Simulation summary

[TASK] triclinic Ag2HgI3Cl in P1, No. 1: calculated difference between the minimum direct gap and the fundamental gap with the TASK functional = 0.00 eV
[HSE06] CsAgBr2 in Cmcm: calculated band gap E_g = 3.3 eV
[r2SCAN+rVV10] orthorhombic Y3Tl5 in Cmcm, No. 63: charge-current spin polarization P_j (majority spin positive) = 0.0 %, RMS Fermi velocity v_F,rms = 4.67 10⁵ m/s, lowest intraband plasma frequency over all polarization directions = 3.01 eV, ρλ = 24.5 10⁻¹⁶ Ω m², resistivity × electron MFP, best axis = 23.1 10⁻¹⁶ Ω m², product of bulk resistivity and mean free path along the least favourable axis = 25.5 10⁻¹⁶ Ω m²
[r2SCAN] Cs3AgGe4 in Pmmn: magnetic moment = 0.0 μB per atom